Simulation summary

Zn_Hf near the a-HfO2/a-In3GaZn2O8 interface (within a-HfO2, 5.8 Å beyond interface 2, first shell of 6 O) was studied in HSE (remark: one site in one model; shallow levels aren't counted), where its thermodynamically stable charge state with E_F at the valence band maximum of amorphous In3GaZn2O8 equals 0.00 e and its equilibrium defect charge in the n-type limit, E_F = E_C of amorphous In3GaZn2O8 equals -2 e.